DFT results

We ran DFT-r2SCAN on CoLu in I41/amd, #141 and found that its spin polarisation of the current along its most favourable direction is 36 %, its maximum altermagnetic splitting ΔE_max is 0.61 eV, its mean altermagnetic spin-splitting energy ⟨ΔE⟩ is 0.104 eV and its energy gain of the most stable altermagnetic configuration over the lowest non-altermagnetic one is 17.4 meV per magnetic atom.
When Nd2CuTiO6 in P21/c is calculated with DFT-r2SCAN, the spin polarisation of the current along its most favourable direction is 0.00 %, the maximum altermagnetic splitting ΔE_max is 0.00 eV, the mean altermagnetic spin-splitting energy ⟨ΔE⟩ is 0.000 eV and the energy gain of the most stable altermagnetic configuration over the lowest non-altermagnetic one is -5.0 meV per magnetic atom.
When Mn4Ni2PdCu9 in P4/mmm is calculated with DFT-r2SCAN, the spin polarisation of the current along its most favourable direction is 37 %, the maximum altermagnetic splitting ΔE_max is 0.73 eV, the mean altermagnetic spin-splitting energy ⟨ΔE⟩ is 0.104 eV and the energy gain of the most stable altermagnetic configuration over the lowest non-altermagnetic one is 29.9 meV per magnetic atom.
When MoO12V5 in I41md, #109 is calculated with r2SCAN+U (remark: not an altermagnet), the spin polarisation of the current along its most favourable direction is 0.00 %, the maximum altermagnetic splitting ΔE_max is 0.00 eV and the mean altermagnetic spin-splitting energy ⟨ΔE⟩ is 0.000 eV.
When V5O8 in Cc is calculated with r2SCAN+U (remark: not an altermagnet), the spin polarisation of the current along its most favourable direction is 0.00 %, the maximum altermagnetic splitting ΔE_max is 0.00 eV and the mean altermagnetic spin-splitting energy ⟨ΔE⟩ is 0.000 eV.
When V4O5 in I4/m is calculated with r2SCAN+U (remark: not an altermagnet), the spin polarisation of the current along its most favourable direction is 0.00 %, the maximum altermagnetic splitting ΔE_max is 0.00 eV and the mean altermagnetic spin-splitting energy ⟨ΔE⟩ is 0.000 eV.
When Mn2NiO6 in P42/mnm, #136 is calculated with r2SCAN+U (remark: not an altermagnet), the spin polarisation of the current along its most favourable direction is 0.00 %, the maximum altermagnetic splitting ΔE_max is 0.00 eV and the mean altermagnetic spin-splitting energy ⟨ΔE⟩ is 0.000 eV.
When Fe2O4Si in R3m, #160 is calculated with DFT-r2SCAN (remark: not an altermagnet), the spin polarisation of the current along its most favourable direction is 0.00 %, the maximum altermagnetic splitting ΔE_max is 0.00 eV and the mean altermagnetic spin-splitting energy ⟨ΔE⟩ is 0.000 eV.
We ran DFT-r2SCAN on Gd2O5Zr in Cmcm, #63 (remark: not an altermagnet) and found that its spin polarisation of the current along its most favourable direction is 0.00 %, its maximum altermagnetic splitting ΔE_max is 0.00 eV and its mean altermagnetic spin-splitting energy ⟨ΔE⟩ is 0.000 eV.
We ran r2SCAN+U on CaCu3Ge4O12 in Im-3, #204 (remark: not an altermagnet) and found that its spin polarisation of the current along its most favourable direction is 0.00 %, its maximum altermagnetic splitting ΔE_max is 0.00 eV and its mean altermagnetic spin-splitting energy ⟨ΔE⟩ is 0.000 eV.
We ran DFT-r2SCAN on hcp Fe (remark: not an altermagnet) and found that its spin polarisation of the current along its most favourable direction is 0.00 %, its maximum altermagnetic splitting ΔE_max is 0.00 eV and its mean altermagnetic spin-splitting energy ⟨ΔE⟩ is 0.000 eV.
We ran r2SCAN+U on Al3O12V2Y3 in Ia-3d, #230 (remark: not an altermagnet) and found that its spin polarisation of the current along its most favourable direction is 0.00 %, its maximum altermagnetic splitting ΔE_max is 0.00 eV and its mean altermagnetic spin-splitting energy ⟨ΔE⟩ is 0.000 eV.
When Cr4Li3O8 in P1, #1 is calculated with r2SCAN+U (remark: not an altermagnet), the spin polarisation of the current along its most favourable direction is 0.00 %, the maximum altermagnetic splitting ΔE_max is 0.00 eV and the mean altermagnetic spin-splitting energy ⟨ΔE⟩ is 0.000 eV.
We ran r2SCAN+rVV10 on YZrMn2C2 in P-4m2 (remark: not an altermagnet) and found that its spin polarisation of the current along its most favourable direction is 0.00 %.
We ran DFT-r2SCAN on CrVOI2 in P42/mmc (remark: not an altermagnet, but too close in energy to one to be ranked) and found that its spin polarisation of the current along its most favourable direction is 0.00 %, its maximum altermagnetic splitting ΔE_max is 0.00 eV and its mean altermagnetic spin-splitting energy ⟨ΔE⟩ is 0.000 eV.
We ran DFT-r2SCAN on Cu2O4Zr in I41/a, #88 (remark: not an altermagnet, but too close in energy to one to be ranked) and found that its spin polarisation of the current along its most favourable direction is 0.00 %, its maximum altermagnetic splitting ΔE_max is 0.00 eV and its mean altermagnetic spin-splitting energy ⟨ΔE⟩ is 0.000 eV.
When CrNaTe2 in P-3m1, #164 is calculated with DFT-r2SCAN, the spin polarisation of the current along its most favourable direction is 0.00 %, the maximum altermagnetic splitting ΔE_max is 0.00 eV and the mean altermagnetic spin-splitting energy ⟨ΔE⟩ is 0.000 eV.
We ran r2SCAN+U on CuF5KOV in Cc, #9 (remark: not an altermagnet, but too close in energy to one to be ranked) and found that its spin polarisation of the current along its most favourable direction is 0.00 %, its maximum altermagnetic splitting ΔE_max is 0.00 eV and its mean altermagnetic spin-splitting energy ⟨ΔE⟩ is 0.000 eV.
We ran r2SCAN+U on V4WO9 in P-1 (remark: not an altermagnet) and found that its spin polarisation of the current along its most favourable direction is 0.00 %, its maximum altermagnetic splitting ΔE_max is 0.00 eV and its mean altermagnetic spin-splitting energy ⟨ΔE⟩ is 0.000 eV.
We ran DFT-r2SCAN on Mn2O4Si in R-3, #148 (remark: not an altermagnet) and found that its spin polarisation of the current along its most favourable direction is 0.00 %, its maximum altermagnetic splitting ΔE_max is 0.00 eV and its mean altermagnetic spin-splitting energy ⟨ΔE⟩ is 0.000 eV.
We ran DFT-r2SCAN on Cu8Mn4Ni3Pd in P4/mmm, #123 and found that its spin polarisation of the current along its most favourable direction is 37 %, its maximum altermagnetic splitting ΔE_max is 0.68 eV, its mean altermagnetic spin-splitting energy ⟨ΔE⟩ is 0.104 eV and its energy gain of the most stable altermagnetic configuration over the lowest non-altermagnetic one is 52.2 meV per magnetic atom.
We ran r2SCAN+U on VSbO4 in I41md (remark: not an altermagnet) and found that its spin polarisation of the current along its most favourable direction is 0.00 %, its maximum altermagnetic splitting ΔE_max is 0.00 eV and its mean altermagnetic spin-splitting energy ⟨ΔE⟩ is 0.000 eV.
When BiGdO3 in R-3, #148 is calculated with DFT-r2SCAN (remark: not an altermagnet), the spin polarisation of the current along its most favourable direction is 0.00 %, the maximum altermagnetic splitting ΔE_max is 0.00 eV and the mean altermagnetic spin-splitting energy ⟨ΔE⟩ is 0.000 eV.
We ran DFT-r2SCAN on CrNdS3 in Pnma, #62 and found that its spin polarisation of the current along its most favourable direction is 0.00 %, its maximum altermagnetic splitting ΔE_max is 0.00 eV, its mean altermagnetic spin-splitting energy ⟨ΔE⟩ is 0.000 eV and its energy gain of the most stable altermagnetic configuration over the lowest non-altermagnetic one is -3.5 meV per magnetic atom.
When F3NV2 in P4/mmm, #123 is calculated with r2SCAN+U (remark: not an altermagnet), the spin polarisation of the current along its most favourable direction is 0.00 %, the maximum altermagnetic splitting ΔE_max is 0.00 eV and the mean altermagnetic spin-splitting energy ⟨ΔE⟩ is 0.000 eV.
When Ge2MoO6 in C2/c, #15 is calculated with r2SCAN+U (remark: not an altermagnet), the spin polarisation of the current along its most favourable direction is 0.00 %, the maximum altermagnetic splitting ΔE_max is 0.00 eV and the mean altermagnetic spin-splitting energy ⟨ΔE⟩ is 0.000 eV.
When Fe4GaMnO24Sc2Y8 in I41, #80 is calculated with DFT-r2SCAN (remark: not an altermagnet), the spin polarisation of the current along its most favourable direction is 0.00 %, the maximum altermagnetic splitting ΔE_max is 0.00 eV and the mean altermagnetic spin-splitting energy ⟨ΔE⟩ is 0.000 eV.
We ran DFT-r2SCAN on Fe2Ga4Li in P4/mmm, #123 (remark: not an altermagnet) and found that its spin polarisation of the current along its most favourable direction is 0.00 %, its maximum altermagnetic splitting ΔE_max is 0.00 eV and its mean altermagnetic spin-splitting energy ⟨ΔE⟩ is 0.000 eV.
We ran DFT-r2SCAN on CoGeMn2N in P4/mmm, #123 (remark: not an altermagnet) and found that its spin polarisation of the current along its most favourable direction is 0.00 %, its maximum altermagnetic splitting ΔE_max is 0.00 eV and its mean altermagnetic spin-splitting energy ⟨ΔE⟩ is 0.000 eV.
When Al3NiY10 in P63/mmc, #194 is calculated with DFT-r2SCAN (remark: not an altermagnet), the spin polarisation of the current along its most favourable direction is 0.00 %, the maximum altermagnetic splitting ΔE_max is 0.00 eV and the mean altermagnetic spin-splitting energy ⟨ΔE⟩ is 0.000 eV.
We ran DFT-r2SCAN on CFeHo in P42/mmc, #131 and found that its spin polarisation of the current along its most favourable direction is 0.00 %, its maximum altermagnetic splitting ΔE_max is 0.00 eV, its mean altermagnetic spin-splitting energy ⟨ΔE⟩ is 0.000 eV and its energy gain of the most stable altermagnetic configuration over the lowest non-altermagnetic one is -157.0 meV per magnetic atom.
When Mn2O3 in C2/c, #15 is calculated with r2SCAN+U, the spin polarisation of the current along its most favourable direction is 0.00 %, the maximum altermagnetic splitting ΔE_max is 0.00 eV, the mean altermagnetic spin-splitting energy ⟨ΔE⟩ is 0.000 eV and the energy gain of the most stable altermagnetic configuration over the lowest non-altermagnetic one is -45.5 meV per magnetic atom.